{"formula": "chalcopyrite GaAgSe2", "xc": "OFR2", "calculated minimum vertical gap between the valence and conduction bands [eV]": 0.49, "experimental value": "band gap = 1.83 eV (direct)"}